DFT results

[a mean-field microkinetic model on optB88-vdW//rev-vdW-DF2 (worse than guessing on published processes)] thermal ALD of Mo on Mo(111) using MoO₂Cl₂ and H₂, doses: 10 Pa for 2 s then 100 Pa for 10 s, with 5 s purges (remark: this model missed its lab check; no growth of Mo, with solid MoO2 favoured; that may be false, as this functional puts deposition too far uphill): net Mo growth per cycle (300 °C) = 0.00 atoms/nm², net Mo growth per cycle (400 °C) = 0.00 atoms/nm²
[a mean-field microkinetic model on rev-vdW-DF2 (worse than guessing on published processes)] thermal ALD of MoSi₂ on the Si-terminated (112) face of MoSi₂ in its tetragonal structure (MoI₄ pulse, then SiH₄ pulse, then H₂ pulse), doses: 10 Pa for 2 s then 100 Pa for 10 s then 100 Pa for 10 s, with 5 s purges (remark: this model missed its lab check; growth from the precursor alone may be false; saturation is unsure, as dense layers rebuild the surface; self-limited growth, off the film's composition): net Mo growth per cycle (200 °C) = 0.34 atoms/nm², net Si growth per cycle (200 °C) = 0.13 atoms/nm²
[a mean-field microkinetic model on rev-vdW-DF2 (worse than guessing on published processes)] thermal ALD of Mo3Si on Si-terminated Mo3Si(110) from Mo(PF3)6, then SiH2I2, doses: 10 Pa for 2 s then 100 Pa for 10 s, with 5 s purges (remark: this model missed its lab check; no growth of Mo3Si; that may be false, as this functional puts deposition too far uphill): net Mo growth per cycle (100 °C) = 0.00 atoms/nm², net Si growth per cycle (100 °C) = 0.00 atoms/nm², net Mo growth per cycle (200 °C) = 0.00 atoms/nm², net Si growth per cycle (200 °C) = 0.00 atoms/nm², net Mo growth per cycle (300 °C) = 0.00 atoms/nm², net Si growth per cycle (300 °C) = 0.00 atoms/nm²